Computed values

FeIn2Te4 [I-4] by r2SCAN+rVV10 -> energy above the convex hull 34 meV per atom, energy of cohesion 3.19 eV/atom, mass density 5.65 g/cc, ΔE_f with SOC -0.290 eV/atom
Nb4AuGaC2 [P-6m2] by r²SCAN -> hyperbolic window width 0.14 eV, ⟨ε_2^inter⟩ (800–2500 nm) 40
Ga2CuPt4La [R-3m] by r²SCAN -> (ρλ)_max (worst transport axis) 33.5 ×10⁻¹⁶ Ω m²
Ir3TiSc2 [P4/mmm] by r²SCAN -> ε_2^inter(0.5 eV) 34, ε_2^inter(0.75 eV) 28, ε_2^inter(1 eV) 26, ε_2^inter(1.25 eV) 27, ε_2^inter(1.5 eV) 31, ε_2^inter(2 eV) 19
Ta3YO9 [P1] by r²SCAN -> shortest Ta–O bond length 1.88 Å, shortest Y–O bond length 2.30 Å
Hf6Ru5Ir [Immm] by r²SCAN -> real relative permittivity (n² − k²) at 633 nm 4.5, absorptive part ε_2 of the complex permittivity for 633 nm light 21
TiU3K4O12 [I4/mmm] by r2SCAN+U -> number of electrons in occupied 3d states per Ti atom 1.9, titanium 3d band centre (filled states only, valence band top at zero) -3.19 eV, number of electrons in occupied 2p states per O atom 4.7, oxygen 2p band centre (filled states only, valence band top at zero) -2.84 eV
Fe7Zn2O12 [I4_1/amd] by r2SCAN+U -> magnetic moment per atom 1.24 μB/atom
RhCePO [P4/nmm] by r²SCAN -> shortest Ce–O bond length 2.33 Å, shortest Rh–P bond length 2.35 Å
NbHf2Ge2 [P4/mbm] by r²SCAN -> mean atomic volume 18.0 A^3/atom
DyAuGe [P63mc] by HSE06 (remark: 4f levels left out) -> theoretical E_gap 0.00 eV
Mg3MoN4 [Pmn21] by r²SCAN -> hydrostatic pressure coefficient of the energy gap 17.0 meV/GPa, theoretical change in band gap per unit volumetric strain -2.14 eV, theoretical derivative of the smallest direct gap with respect to ln V -1.91 eV, bulk modulus (K) 126 GPa
CuRhTa [Imm2] by r²SCAN -> intensity reflection coefficient at 450 nm 52 %, intensity reflection coefficient at 550 nm 50 %, intensity reflection coefficient at 633 nm 51 %, intensity reflection coefficient at 650 nm 51 %
ordered MgSe0.75S0.25 [Pm-3m] by r²SCAN -> electron effective mass 0.33 m0
PaPuS4 [P4/mmm] by r²SCAN -> density of states at the Fermi level with spin-orbit coupling 0.42 per eV per atom
YPbTlCl6 [P-31c] by r2SCAN shifted to the HSE06 gap + SOC -> RI (long-wavelength limit) 1.88, ε_∞ 3.54, 589 nm refractive index 1.94, birefringence Δn at long wavelengths 0.055, optical anisotropy Δn (589 nm) 0.062, Abbe coefficient 21
FeNbB [Pmma] by r²SCAN -> B–B nearest-neighbor distance 1.87 Å, shortest Fe–B bond length 2.16 Å, shortest Nb–B bond length 2.40 Å
RhLi2H4 [I4/mmm] by r²SCAN -> intensity reflection coefficient at 450 nm 50 %, intensity reflection coefficient at 550 nm 53 %, intensity reflection coefficient at 633 nm 39 %, intensity reflection coefficient at 650 nm 35 %
MnCs2GeBr6 [Fm-3m] by r2SCAN+U+rVV10 shifted to the HSE06 gap -> threshold energy for direct absorption of 10 per micrometer 3.46 eV, direct-transition absorption coefficient α(589 nm) 0.00 per μm, ideal PCE at 0.5 μm absorber thickness (direct transitions only) 3.7 %
Sn3Pt2PdLaCa2 [Amm2] by r²SCAN -> enthalpy of formation -0.97 eV/atom
ilmenite-type lithium metaarsenate by r²SCAN -> electron effective mass 0.57 m0
NiPtNbO6 [P42nm] by r2SCAN+U -> μ_0M 0.35 T, spin polarisation at the Fermi level -42 %
Nb2Ir2InSb [I-42d] by r²SCAN -> energy above the convex hull 0.0 meV per atom, energy of cohesion 5.94 eV/atom, mass density 11.23 g/cc, ΔE_f with SOC -0.593 eV/atom
BaAu2GeTe2Se2 [C2] by r2SCAN+rVV10 -> number of electrons in occupied 5p states per Ba atom 6.0, barium 5p band centre (filled states only, valence band top at zero) -13.73 eV, number of electrons in occupied 5d states per Au atom 9.7, gold 5d band centre (filled states only, valence band top at zero) -3.68 eV, number of electrons in occupied 4s states per Ge atom 1.4, germanium 4s band centre (filled states only, valence band top at zero) -9.85 eV
Au2SbSe [Cm] by r²SCAN -> reflectance dip wavelength 670 nm, reflectance at the dip 42 %
AuPd3Ba2Ge4 [P-4m2] by r²SCAN -> intensity reflection coefficient at 450 nm 40 %, intensity reflection coefficient at 550 nm 59 %, intensity reflection coefficient at 633 nm 64 %, intensity reflection coefficient at 650 nm 65 %
TiBa2OF6 [Cc] by r²SCAN -> hydrostatic pressure coefficient of the energy gap -5.5 meV/GPa, theoretical change in band gap per unit volumetric strain 0.34 eV, theoretical derivative of the smallest direct gap with respect to ln V 0.47 eV, bulk modulus (K) 61.7 GPa
C6H16N2O10Te2V2 [P-1] by r2SCAN+rVV10 -> number of electrons in occupied 2p states per N atom 3.6, nitrogen 2p band centre (filled states only, valence band top at zero) -6.59 eV, number of electrons in occupied 1s states per H atom 0.6, hydrogen 1s band centre (filled states only, valence band top at zero) -5.07 eV, number of electrons in occupied 3d states per V atom 3.0, vanadium 3d band centre (filled states only, valence band top at zero) -3.09 eV
FeSc3C3 [Cmcm] by r²SCAN -> g(E_F) 0.38 per eV per atom
VMg14CaO16 [Pmmm] by r2SCAN+U -> mean atomic volume 9.7 A^3/atom
Mg2MnAl3 [Cmcm] by r²SCAN -> principal EFG component V_zz at the Mg site 0.20 ×10²¹ V/m², electric field gradient asymmetry η at the magnesium nucleus 0.48, magnitude of the Mg quadrupole coupling constant 0.950 MHz, highest nuclear quadrupole resonance frequency of magnesium 0.274 MHz, principal EFG component V_zz at the Mn site -2.92 ×10²¹ V/m², electric field gradient asymmetry η at the manganese nucleus 0.14
Ga4IrNi3La2 [P-4m2] by r²SCAN -> mean atomic volume 17.6 A^3/atom